Simulation summary

With ωB97X-D3(BJ), we obtain for gaseous InMe3(SMe2)⁺ (doublet, cation of: (dimethyl sulfide)trimethylindium) a largest C-In-S angle of 102 degrees.